| compound | space group | theory | first-neighbor distance r(Ba–N) [angstrom] | first-neighbor distance r(Ba–P) [angstrom] | first-neighbor distance r(Ba–I) [angstrom] |
|---|---|---|---|---|---|
| Ba4PNI2 | P2/m | r²SCAN+rVV10 | 2.80 | 3.11 | 3.57 |